{"formula": "TaWS3Te", "case": "Sb-on-Te substitution (SbTe) in a sheet, on 1 of 6 sublattice sites", "xc": "DFT (r2SCAN)", "unit-cell edge length a [Å]": 3.257, "unit cell dimension b [Å]": 5.835, "separation of the outermost nuclei along the surface normal [Å]": 3.706, "mean dopant–neighbour distance over the 3 closest atoms [Å]": 2.909, "relative variation of the area per atom [%]": 0.054}
{"formula": "CSiO4", "sg": "P2_1", "case": "neutral O vacancy defect (VO) (site 3 of 4), supercell of 24 atoms", "xc": "MS2", "calculated largest Eg near the Fermi energy [eV]": 6.026, "calculated highest occupied to lowest unoccupied eigenvalue gap [eV]": 6.026}